First-principles data

Na<sub>9</sub>ScMo<sub>6</sub>O<sub>24</sub> [R-3] | DFT (r2SCAN) | deintercalation potential of the least strongly bound Na atom: 5.07 V | effective volume of the most weakly bound Na atom: -6.9 Å³ | sodium binding energy (weakest-bound atom): 5.07 eV | M<sub>tot</sub>(cell with one Na atom removed) − M<sub>tot</sub>(pristine cell): 1 Bohr magnetons
Ti<sub>3</sub>Zn<sub>2</sub>In<sub>2</sub> [Cmmm] | DFT (r2SCAN) | mean atomic volume: 17.3 A^3/atom
AgCu<sub>2</sub>GeTe<sub>4</sub>(111) surface [I-42m] | r2SCAN+rVV10 | surface energy γ: 0.55 J/m2
MgCd3S4 [Pmn21] | r2SCAN+rVV10 | mean atomic volume: 24.3 A^3/atom
K2NaAlAs2 [Ibam] | r2SCAN+rVV10 | mean atomic volume: 26.6 A^3/atom
Cd<sub>2</sub>Si<sub>2</sub>AsP<sub>3</sub> [C2] | r2SCAN+rVV10 | mean atomic volume: 21.7 A^3/atom
ZrFe3Ge2 [P6/mmm] | DFT (r2SCAN) | crystal density: 7.66 g cm⁻³ | energy relative to competing phases: 85 meV atom⁻¹ | E<sub>coh</sub>: 4.84 eV/atom | electronic density of states at the Fermi level N(E<sub>F</sub>): 0.24 per eV per atom
NaAlSe<sub>2</sub> [I-42d] | r2SCAN+rVV10 | calculated energy gap: 3.31 eV
Gd<sub>2</sub>MgIr<sub>2</sub> [Immm] | DFT (r2SCAN) | modulus of elasticity in shear: 34 GPa | Young's modulus of elasticity: 93 GPa
zinc-blende magnesium selenide [F-43m] | r2SCAN+rVV10 | m*<sub>DOS</sub>,e: 0.22 m0 | DOS effective mass m<sub>d</sub>* for holes: 4.92 m0 | smallest splitting between the lowest and next conduction bands near the conduction band minimum: 4.31 eV | lightest principal electron mass: 0.22 m0 | maximum directional electron effective mass: 0.22 m0 | splitting between the spin-up and spin-down conduction band minima: 0.00 eV
ErTl<sub>7</sub>(111) surface [Fm-3m] | RPBE (remark: relaxed again to a volume 13% larger than its try's) | RPBE adsorption energy of N: 0.44 eV
MgCoGa(011) surface [Imma] | RPBE | RPBE adsorption energy of H: -0.25 eV